{"compound": "TiSeTe", "system": "isolated sheet", "method": "DFT-HSE06", "remark": "doubtful: this k-mesh is coarse for a metal", "work function [eV]": 4.69}
{"compound": "WS₂", "system": "isolated sheet", "method": "DFT-PBE", "work function [eV]": 5.68}
{"compound": "MoReTe₄", "system": "isolated sheet", "method": "DFT-PBE", "work function [eV]": 4.38}
{"compound": "TiVPbS₆", "system": "isolated sheet, using the TiVSnS₆ cell parameters", "method": "DFT-PBE", "work function [eV]": 5.75}
{"compound": "SnIn₂Se₄", "system": "isolated sheet", "method": "DFT-PBE", "work function [eV]": 5.22}
{"compound": "GeSSe", "system": "sheet", "method": "DFT-PBEsol", "remark": "doubtful", "work function [eV]": 5.87}
{"compound": "SnSeTe", "system": "isolated sheet, using the MoSeTe cell parameters", "method": "DFT-PBEsol", "remark": "doubtful", "work function [eV]": 5.90}
{"compound": "TlGeTe", "system": "isolated sheet", "method": "MS2", "work function [eV]": 5.31}
{"compound": "TiSe₂", "system": "isolated sheet", "method": "DFT-PBE", "work function [eV]": 5.35}
{"compound": "TiVS4", "system": "sheet, on the lattice of HfVS4", "method": "DFT-PBEsol", "work function [eV]": 5.88}
{"compound": "WNbTe₄", "system": "isolated sheet, in-plane strain: +4%, biaxial", "method": "DFT-PBE", "work function [eV]": 4.90}
{"compound": "ZrSnS₂Se₂", "system": "isolated sheet, in-plane strain: -1.5%, biaxial", "method": "DFT-PBEsol", "remark": "doubtful", "work function [eV]": 5.87}
{"compound": "WMo₂ReS₈", "system": "isolated sheet", "method": "DFT-PBE", "work function [eV]": 4.29}
{"compound": "FeNiO₄", "system": "isolated sheet", "method": "DFT-PBEsol", "work function [eV]": 7.30}
{"compound": "FeCuO4", "system": "sheet", "method": "DFT-PBEsol", "work function [eV]": 7.84}
{"compound": "VNbSe4", "system": "sheet", "method": "DFT (LDA)", "work function [eV]": 5.72}